| formula | case | theory | WBI(Ag–N_ring) | Ag–OH2 Wiberg bond index |
|---|---|---|---|---|
| uncharged aqueous species [Ag(CH2N5)(H2O)] | linear, singlet, ligand bound by 1 ring N; ligand, in any protonation state: 5-aminotetrazolate | ωB97M-V/SMD//B3LYP-D4 with no outer waters | 0.33 | 0.18 |